DFT results

Within r²SCAN, Ti(Al) in B2 RuAl (remark: not checked against measurements) is found to have an elastic dipole P, with Pij = P δij (positive for expansion of the host) of 3.2 eV.

Within r²SCAN, Mn(Si) in c-Si (in its lowest form at each charge) is found to have a principal value of the isotropic elastic dipole tensor, P, for q = -2 and EF = E_VBM (positive = expansive) of 2.8 eV.

F on O's site in MgO in Fm-3m (in its lowest form at each charge) was studied in r²SCAN (remark: not checked against measurements), where its principal value of the isotropic elastic dipole tensor, P, for q = +1 and EF = E_VBM (positive = expansive) equals 2.1 eV.